DFT results

| Compound | Space group | System | Theory | Remark | Result |
|---|---|---|---|---|---|
| gas-phase reaction SiHMe3 + HF → SiHMe2F + CH4 | - | - | transition-state theory on CCSD(T)//PBE0-D3(BJ) | not checked against measurements; the barrier from the reactants' complex may be much higher | log10 of the rate per molecule in s⁻¹ under 100 Pa of the co-reactant (200 °C) -14.6; log10 of the rate per molecule in s⁻¹ under 100 Pa of the co-reactant (300 °C) -11.5; log10 of the rate per molecule in s⁻¹ under 100 Pa of the co-reactant (400 °C) -9.3 |
| amorphous HfO2 with 6.7 OH per nm², after replacing 5.0 OH per nm² by F | - | reaction OH(surface) + HF(g) → F(surface) + H2O(g), 1.20 nm² cell | HSE06//r2SCAN+rVV10 | not checked against measurements; a rebuilt layer, which a real surface needn't reach; one patch of a glass that a learned potential made | mean reaction energy (from zero up to this coverage) -0.49 eV; mean reaction energy (from 3.3 per nm² up to this coverage) -0.31 eV |
| wurtzite GaN with Sc on 25% of the cation sites, with the dopants filling adjacent basal planes in turn | - | stress-free, Ga36Sc12N48 cell, lowest unconstrained path found for polarization reversal in 48 formula units | HSE06 on r2SCAN+rVV10 geometries | not checked against measurements | switching barrier 78.4 meV per formula unit |
| Ca-doped SrTiO3 perovskite (4 Ca replacing Sr per 8 f.u.) | - | one quasi-random cell, (001) film clamped to the lattice of LaNiO3, space group Pm, pseudocubic axes a ≤ b | LDA | not checked against measurements; the perovskite cell's tilts and polarity may come from its cation order; for one orientation of the dopants; omits the quantum motion that keeps real SrTiO3 non-polar; includes local shifts around the defects | mean polar displacement of Ti along a 0.000 Å; mean polar displacement of Ti along b 0.011 Å; mean polar displacement of Ti along c 0.114 Å |
| gas-phase reaction Ti(NEtMe)4 + H2 → TiH(NEtMe)3 + HNEtMe | - | - | PBE0-D3(BJ) | not checked against measurements | reaction enthalpy at 298 K 83.6 kJ/mol; reaction entropy at 298 K and 1 bar 53 J/(mol K) |
| wurtzite GaN with Be on 12.5% of the cation sites and Hf on 12.5% of the cation sites | - | stress-free, one quasi-random Ga36Be6Hf6N48 cell, single domain | r2SCAN+rVV10 | not checked against measurements | piezoelectric constant e33 1.77 C/m²; piezoelectric constant e31 -0.58 C/m²; piezoelectric constant e15 -0.23 C/m²; piezoelectric constant e31,f of a clamped film -1.30 C/m² |
| [Cu(C3H6NO2)(H2O)]⁰(aq) | - | T-shaped, singlet, ligand bound by 1 amine N and 1 carboxyl O; ligand, in any protonation state: L-alaninate | ωB97M-V/SMD//B3LYP-D4 with 12 explicit outer waters | - | total intrinsic atomic orbital charge on the outer waters -0.04 e |
| Sc/Ta-substituted SrTiO3 in the perovskite structure (1 Ti-site Sc and 1 Ti-site Ta per 8 f.u.) | - | most stable of the configurations tested, unstressed, P1 space group | PBEsol | not checked against measurements; functionals give different space groups | lowest zone-center optical phonon (40-atom cell, no LO-TO splitting) 38 cm-1; highest zone-center optical phonon (40-atom cell, no LO-TO splitting) 849 cm-1 |
| 8-layer stack of H-MoTe2 in AbA BcB CaC AbA BcB CaC AbA BcB stacking | - | sites labeled bottom to top, uppercase for anions and lowercase for cations | r2SCAN+rVV10 | - | lattice constant (fixed at the lone layer's) 3.536 Å |
| alpha-quartz germanium(IV) oxide | - | vacancy on the oxygen sublattice adjacent to a hydrogen interstitial, q = +1 | r2SCAN | such values missed their lab check | initial-state O 1s binding-energy shift from the perfect crystal (one atom 2.8 Å from the defect's centre, the higher in value of 2 sorts there) 0.75 eV; initial-state O 1s binding-energy shift from the perfect crystal (one atom 2.9 Å from the defect's centre, the lower in value of 2 sorts there) 0.58 eV; initial-state O 1s binding-energy shift from the perfect crystal (one atom 2.9 Å from the defect's centre, the higher in value of 2 sorts there) 0.71 eV; initial-state Ge 2p binding-energy shift from the perfect crystal (one atom 3.0 Å from the defect's centre) 1.22 eV; initial-state Ge 2p binding-energy shift from the perfect crystal (one atom 3.3 Å from the defect's centre) 0.71 eV; initial-state O 1s binding-energy shift from the perfect crystal (one atom 3.4 Å from the defect's centre) 0.79 eV |
| gas-phase reaction ScCp2(SiH3) → ScCp2 + SiH3 | - | - | CCSD(T)//PBE0-D3(BJ) | not checked against measurements | bond dissociation enthalpy at 298 K 254.2 kJ/mol |
| dissociative electron capture by gaseous NH2Cl to give NHCl + H⁻ | - | - | r2SCAN-D4//ωB97X-D3(BJ) | not checked against measurements | thermochemical threshold energy at 0 K 2.96 eV |
| SiOCH, modeled as methylated amorphous SiO2 with 2.8 Si-CH3 and 1.4 OH per nm² | - | reaction Hacac → acac* + H* (by O-H scission, opening one of the surface's Si-O bonds; Hacac = acetylacetone (enol)), 1.45 nm² supercell, gas pressure 10 Pa | transition-state theory on optB88-vdW//r2SCAN+rVV10 | r2SCAN+rVV10 missed its lab check on sticking probabilities; a lower path may exist; one patch of a glass that a learned potential made; the slab may have a lower form; with estimated vibrations | log10 of the net rate per site in s⁻¹, ignoring competing reactions (150 °C) -11.1; log10 of the net rate per site in s⁻¹, ignoring competing reactions (250 °C) -9.2; log10 of the net rate per site in s⁻¹, ignoring competing reactions (350 °C) -8.0; log10 of the net rate per site in s⁻¹, ignoring competing reactions (450 °C) -7.8 |
| ScRhSi | Pnma, no. 62 | r2SCAN cell and atomic positions, with c > a > b | LAK + Boltzmann transport with a constant mean free path | the same calculation in r2SCAN missed its lab check; the mean Hall coefficient's sign depends on the scattering that is assumed | ordinary weak-field Hall coefficient at 295 K (negative if electron-like) (field along a) 2.27 ×10⁻¹⁰ m³/C; ordinary weak-field Hall coefficient at 295 K (negative if electron-like) (field along b) 1.38 ×10⁻¹⁰ m³/C; ordinary weak-field Hall coefficient at 295 K (negative if electron-like) (field along c) -6.23 ×10⁻¹⁰ m³/C; ordinary weak-field Hall coefficient at 295 K (negative if electron-like) (averaged over directions) -0.859 ×10⁻¹⁰ m³/C |
| Sr3Ag2 | R-3, no. 148 | after r2SCAN structural relaxation | HSE06 + Boltzmann transport with a constant relaxation time | the same calculation in r2SCAN missed its lab check on Hall coefficients for a constant mean free path | ordinary weak-field Hall coefficient at 295 K (negative if electron-like) (field along a) -4.65 ×10⁻¹⁰ m³/C; ordinary weak-field Hall coefficient at 295 K (negative if electron-like) (field along c) -4.46 ×10⁻¹⁰ m³/C; ordinary weak-field Hall coefficient at 295 K (negative if electron-like) (averaged over directions) -4.59 ×10⁻¹⁰ m³/C |
| substitutional N at the O site in a-InGaZnO with In:Ga:Zn = 1:1:2 | - | O site originally coordinated by two Zn at 1.92 and 1.95 Å and one In at 2.11 Å | r2SCAN | a learned potential made the glass; not checked against measurements, and a related check on crystals missed; the RPA puts such levels lower in energy; one site in one model; includes a lasting rearrangement of the glass | transition level below conduction band (+1/-1) 0.35 eV |
| transformation of H2O2 plus In(OH)2(NH2)(H2O) into In(OH)2(ONH2)(H2O) plus H2O under aqueous conditions | - | in pure water, 1 M undissociated molecules, continuum solvation only | DLPNO-CCSD(T)/CBS//B3LYP-D4 plus ωB97M-V/SMD solvation | checked against only a few measurements | Gibbs energy of reaction at 25 °C -72.5 kJ/mol |
| oxygen vacancy in amorphous In–Ga–Zn–O (In:Ga:Zn = 5:1:6) | - | E_F − E_CBM = 0, Δμ = 0 with respect to ½O2 | HSE06 | a learned potential made the glass; not checked against measurements | standard deviation over samples of the formation energy at the most stable site (charge +2) 0.36 eV; standard deviation over samples of the formation energy at the most stable site (charge 0) 0.20 eV |
| (2×1) Si(001) with H termination everywhere else | - | band of the Si-C stretch of CH3 bonded to Si (mixed with the wag of SiH2 bonded to C and Ge; one mode per cell) at the reacting site after the step SiH3CH3(g) → SiH2CH3* + H* (at the two atoms of one dimer (bare Ge and bare Ge)), cell area 2.4 nm² | PBEsol | not checked against measurements; the product may have lower forms | infrared intensity (per cell, field normal to the surface) 11 km/mol |
| the gas-phase ion-pair formation e⁻ + BMe(NH2) → BMe⁺ + NH2⁻ + e⁻ | - | - | r2SCAN-D4//ωB97X-D3(BJ) | not checked against measurements | thermochemical threshold energy at 0 K 12.66 eV |
| RhCl(PF3)2* + H* → Rh(PF3)2* + HCl* on Rh(111) (12.7 H/nm² precoverage) | - | surface cell area 1.57 nm² | harmonic transition-state theory on optB88-vdW//rev-vdW-DF2 | the same calculation in rev-vdW-DF2 missed its lab check on clean surfaces' barriers; may be too fast, as any rise to the separated fragments isn't counted | log10 of the forward rate constant in s⁻¹ (200 °C, per site at unit coverages) 1.4; log10 of the forward rate constant in s⁻¹ (300 °C, per site at unit coverages) 3.6; log10 of the forward rate constant in s⁻¹ (400 °C, per site at unit coverages) 5.2 |
| thermal ALD of TiAl on Al-terminated γ-TiAl(110) from TiF4, then AlH3(N(CH3)3) | - | doses: 10 Pa for 2 s then 100 Pa for 10 s, with 5 s purges | a mean-field microkinetic model on optB88-vdW//rev-vdW-DF2 (worse than guessing on published processes) | this model missed its lab check; some by-products' volatility is assumed; the cycles deposit an excess of the co-reactant's metal, off the film's composition; the amount may depend on the film's assumed reach; the co-reactant alone keeps depositing its own metal; the outcome rests on a by-product's vapour pressure, which is very unsure | net Al growth per cycle (400 °C) 2100 atoms/nm²; net Ti growth per cycle (400 °C) 8.0 atoms/nm² |
| glassy InGaZnO4 | - | In atom (bonded to 5 O; 3.89 Å from the defect) at an O vacancy holding one H (charge -1; as H on metal; the missing O was bonded to 3 In; nearest metals In at 1.9 Å, In at 2.0 Å, In at 2.2 Å, Zn at 3.0 Å and In at 3.1 Å) | r2SCAN | not checked against measurements; a learned potential made the glass; it may ionize in a larger cell; metals trap two of the electrons, and in HSE06 such forms are almost never as stable as charge +1; without the cell's charged background, about 0.2 eV higher per unit of positive charge; with the core hole its sign may differ | initial-state In 1s binding-energy shift (relative to its element's mean in the defect-free film) 0.12 eV; initial-state In 1s binding-energy shift (relative to the same atom without the defect) 0.05 eV |
| AlN (wurtzite), Mg content 8.33% and Si content 8.33% of cation sites | - | stress-free, single Al40Mg4Si4N48 special quasirandom structure, lowest-barrier path found without constraints for polarization reversal in 48 formula units | HSE06 on r2SCAN+rVV10 geometries | - | calculated band gap (at the transition state) 4.5 eV |
| adsorbed CH2CCH2 on Cu(111) | - | - | r2SCAN+rVV10//rev-vdW-DF2 | the same calculation in rev-vdW-DF2 missed its lab check on binding energies | harmonic free energy of adsorption at 10 Pa (200 °C) 0.25 eV; harmonic free energy of adsorption at 10 Pa (300 °C) 0.51 eV; harmonic free energy of adsorption at 10 Pa (400 °C) 0.76 eV |
| gaseous IrCl(CO)3 | - | name: tricarbonylchloroiridium | ωB97X-D3(BJ) | - | Ir-Cl distance 2.324 Å; shortest Ir-C distance (center to ligand) 1.864 Å; longest Ir-C distance (center to ligand) 1.948 Å; smallest C-Ir-C angle 92 degrees; largest C-Ir-C angle 176 degrees; smallest C-Ir-Cl angle 88 degrees |
| isolated neutral Be–Br atom pair | - | head-on approach along the lowest potential curve found, at the stated c.m. energy | scalar-relativistic CCSD(T) | not checked against measurements | distance of closest approach (at 1000 eV) 0.3262 Å; distance of closest approach (at 3000 eV) 0.1929 Å |
| titanium trialuminide | I4/mmm, no. 139 | D0₂₂ phase | r2SCAN | not checked against measurements | bulk ballistic conductance per area at 300 K (along [100]) 0.551 ×10¹⁵ S/m² |
| Ru interstitial in a-Ti37Al27C36 | - | relaxation started from the biggest holes in the network, averaged over sites | r2SCAN | a learned potential made the glass | magnetic moment of Ru (at rest) 0.0 μB; distance from Ru to its nearest atom (at rest) 2.13 Å |
| niobium(III) nitride | P-6m2, no. 187 | silicon diffusion by exchange with a vacancy, N-site species + V_N pair, chemical-potential range cut off by elemental precipitation or spontaneous vacancies, stability against other compounds not imposed | optB86b-vdW on r2SCAN geometries | the same calculation in r2SCAN missed its lab check; diffusion in real samples may be far faster | activation energy of diffusion with equilibrium vacancies (Nb-rich) 5.00 eV; activation energy of diffusion with equilibrium vacancies (N-rich) 7.67 eV |
| gas-phase reaction BMe2(NHiPr) → BMe2 + NHiPr | - | - | a collision-limit estimate on CCSD(T)//PBE0-D3(BJ) | not checked against measurements | log10 of an upper bound on the high-pressure rate constant in s⁻¹ (200 °C) -40.0; log10 of an upper bound on the high-pressure rate constant in s⁻¹ (300 °C) -29.4; log10 of an upper bound on the high-pressure rate constant in s⁻¹ (400 °C) -21.9 |
| NiO (100) surface, no adsorbates | - | etch step CHF3(g) → CHF2 (near the surface, with no covalent bond to it) + F (on 1 Ni) (CHF3 breaking its C-F bond), 1.38 nm² surface cell | HSE06-D3(BJ)//r2SCAN+rVV10 | not checked against measurements; its electronic state is in doubt; no Hubbard U | reaction energy (from the separated reactants to the product) 3.10 eV |